Task: estimate the PBE+D3(BJ) result for a 2D form of MoSSe in P63mc, No. 186 (layer count 3).
Answer: mean nearest-neighbour distance 2.445 Å, thickness d from the bottommost to the topmost atom 15.68 Å and average spacing between neighboring layers 6.218 Å